Simulation summary

Within HSE, HfZn$_2$SiO$_6$ (R3) is found to have a ΔE$_{mix}$ vs. R3c ZnHfO$_3$ and R3c ZnSiO$_3$ of -5.473 meV atom⁻¹.